Simulation summary

ωB97X-D3(BJ) predicts that gaseous CHFBr2⁻ (doublet, in loosely held pieces, anion of: dibromofluoromethane) has an unpaired spin population on hydrogen from Hirshfeld analysis of 0.04, an unpaired spin population on fluorine from Hirshfeld analysis of 0.12, a lowest Hirshfeld spin population (Nα − Nβ) on one Br atom of 0.01 and a highest bromine atomic spin population (Hirshfeld) of 0.14. ωB97X-D3(BJ) gives gaseous SiHClBrI⁻ (doublet, anion of: bromochloroiodosilane) an unpaired spin population on hydrogen from Hirshfeld analysis of 0.03, an unpaired spin population on chlorine from Hirshfeld analysis of 0.05, an unpaired spin population on bromine from Hirshfeld analysis of 0.18 and an unpaired spin population on iodine from Hirshfeld analysis of 0.26.